DFT results

Within DD-RSH-CAM, interstitial H in luzonite Ga3AlAs4 [P-43m] (an ordered alloy) (remark: a lower state may be missing; this method missed its lab check) is found to have a maximum stable charge state of 1 e and a q_min (lowest stable charge state) of -1 e.